{"formula": "low-density amorphous InGaZnO4 (5.53 g/cm³)", "case": "O vacancy (charge +1; the missing O was bonded to 2 In and 2 Zn; nearest metals In at 1.9 Å, In at 2.2 Å, Zn at 2.4 Å, Zn at 3.1 Å and Zn at 3.6 Å)", "xc": "LAK on r2SCAN geometries", "remark": "not checked against measurements; a learned potential made the glass; this form is never the stable one in HSE06", "standard deviation of the whole ESR pattern from In, Ga and H hyperfine splittings [mT]": 288.7, "standard deviation of the whole ESR pattern from In, Ga and H hyperfine splittings (without the nucleus that adds most) [mT]": 98.5, "participation ratio of the spin (as a share of a cell of about 170 atoms)": 0.059}